Within r2SCAN+rVV10, BN (space group P6₃/mmc, #194) (layered hexagonal structure, in tension along [0001], other stresses relaxed) is found to have a d(B–N) of the most stretched bond at tensile strain ε = 0% of 1.443 angstrom, a d(B–N) of the most stretched bond at tensile strain ε = 1% of 1.443 angstrom, a d(B–N) of the most stretched bond at tensile strain ε = 2.5% of 1.443 angstrom, a d(B–N) of the most stretched bond at tensile strain ε = 5% of 1.443 angstrom, a d(B–N) of the most stretched bond at tensile strain ε = 7.5% of 1.443 angstrom and a d(B–N) of the most stretched bond at tensile strain ε = 10% of 1.443 angstrom.